{"formula": "Hf2Au", "sg": "I4/mmm", "case": "(001) facet, film thickness 17.6 Å", "xc": "DFT-LDA", "mean density of states in a window of roughly ±0.2 eV centred on EF [states/eV per atom]": 1.125}
{"formula": "Sb2STe2", "sg": "C2/m", "case": "(010) surface, 4.1 Å film", "xc": "revPBE+D3(BJ)", "conduction band minimum below the vacuum level [eV]": 3.6}
{"formula": "cubic InN", "case": "(110) facet, film thickness 10.6 Å", "xc": "GGA-PBEsol", "ionization potential (IP) [eV]": 5.3}
{"formula": "TlAlF4", "sg": "P4/mmm", "xc": "GGA-PBEsol", "computed band gap Eg [eV]": 4.1}
{"formula": "Al4As3N", "sg": "Pm-3m", "xc": "r²SCAN", "average volume per atom [A^3/atom]": 16}
{"formula": "C15 ScAl2", "case": "Ti_Sc, 1 out of 8", "xc": "DFT-LDA", "remark": "doubtful: it includes the strain energy of another functional's geometry", "ΔE_sub [eV]": 0.6}
{"formula": "Cs-I", "xc": "GGA-PBE", "Poisson's ratio (Hill)": 0.333, "experimental value": "Poisson's ratio = 0.295 (bcc, 298 K)"}
{"formula": "ordered Zr0.5Ti0.5O2", "sg": "P2/c", "case": "(001) facet, film thickness 10.2 Å", "xc": "WC", "conduction band minimum below the vacuum level [eV]": 3.8}
{"formula": "HfP", "sg": "Fm-3m", "case": "(001) facet, film thickness 7.9 Å", "xc": "DFT-LDA", "remark": "doubtful: it includes the strain energy of another functional's geometry", "surface energy γ [J m-2]": 1.1}
{"formula": "ordered Si0.5Ge0.5", "sg": "Pmma", "case": "neutral Ge_Si, biaxial ε∥ = -1.2% in (100) ({110} in cubic indices), 32 atoms/cell", "xc": "DFT-LDA", "computed largest energy gap near the Fermi level [eV]": 0.281, "computed E_gap (HOMO-LUMO) [eV]": 0.281, "experimental value": "Si0.5Ge0.5 (alloy, amorphous): optical gap = 1.45 eV (film, hydrogenated a-Si,Ge:H, about 50 at.% Ge, glow discharge, Tauc plot)"}
{"formula": "ordered Sb2S1.5Se1.5", "sg": "Pmn21", "case": "atomically thin sheet, 2 layers thick", "xc": "PBE+D3(BJ)", "ionization potential (IP) [eV]": 5.2}
{"formula": "MgCd3Zn2O6", "sg": "P3m1", "case": "neutral Cd_Zn (site 1 of 2), 36-site supercell", "xc": "LAK", "computed largest energy gap near the Fermi level [eV]": 0.570, "computed E_gap (HOMO-LUMO) [eV]": 0.570}
{"formula": "HfZrTi2Ge4Si4", "sg": "C222", "xc": "PET-OMAD-S (machine-learned potential)", "average volume per atom [A^3/atom]": 16}
{"formula": "NbV2SnO8", "sg": "Immm", "xc": "GGA-PBEsol", "remark": "doubtful: the cell and its end members may not have kept one structure", "enthalpy of mixing ΔH_mix from the Cmmm end members VSnO4 and NbVO4 [meV per atom]": 16.61}
{"formula": "Be2CdZnTe3Se", "sg": "Cm", "case": "(010) facet, film thickness 10.3 Å", "xc": "HSE06@PBE", "computed band gap Eg [eV]": 2.7}
{"formula": "Fe2Ni", "sg": "I4/mmm", "case": "(110) facet, film thickness 3.5 Å", "xc": "GGA-PBE", "surface energy γ [J m-2]": 2.3}
{"formula": "Al4P2AsSb", "sg": "Pmm2", "xc": "PET-MAD-S 1.6+D3(BJ) (machine-learned potential)", "arithmetic mean of the Voigt and Reuss shear moduli [GPa]": 39.06, "VRH-averaged elastic modulus E [GPa]": 98.61, "highest Γ-point phonon frequency of the simulation cell [cm-1]": 406.9, "Poisson's ratio (Hill)": 0.262, "Vickers hardness (empirical model) [GPa]": 5.898, "longitudinal sound velocity vl (polycrystalline) [km s⁻¹]": 6.030}
{"formula": "BiSb", "sg": "R3m", "case": "(11-20) facet, film thickness 11.1 Å", "xc": "GGA-PBEsol", "mean nearest-neighbor separation [angstrom]": 2.909, "film thickness measured between the outermost atomic centers [angstrom]": 8.628, "shortest interatomic contact [angstrom]": 2.816}
{"formula": "ordered AlSe0.5S0.5", "case": "P_Se in a sheet, 1 out of 9", "xc": "HSE", "ionization potential (IP) [eV]": 6.2}
{"formula": "TiSi4C5", "sg": "R3m", "case": "N substituting for C (site 4 of 5), 20% N", "xc": "GGA-PBEsol", "cell parameter a [angstrom]": 3.074, "cell parameter along the c axis [angstrom]": 38.90, "doped-site bond distance d_avg, averaged over the 4 nearest neighbours [angstrom]": 1.930, "lattice volume change on a per-atom basis [%]": -2.084}
{"formula": "CaZnF4", "sg": "Cmmm", "case": "Ag_Ca, 1 out of 4", "xc": "PET-OMat-S (machine-learned potential)", "ΔE_sub [eV]": 8.5}
{"formula": "rock-salt YSe", "case": "(001) facet, film thickness 17.1 Å", "xc": "optB86b-vdW", "computed band gap Eg [eV]": 0.0, "experimental value": "bulk YSe (Fm-3m): band gap = 0 eV (a metal, no gap)"}
{"formula": "orthorhombic MgGeN2", "sg": "Pna21", "case": "(010) facet, film thickness 16.6 Å", "xc": "PBE+D3", "conduction band minimum below the vacuum level [eV]": 3.0}
{"formula": "Li5CuCl6", "sg": "P3m1", "case": "neutral Cl vacancy (site 4 of 6), 36-atom cell", "xc": "PBE+U", "net spin magnetic moment per cell [Bohr magnetons]": 1.001, "maximum site-projected spin moment [Bohr magnetons]": 0.133}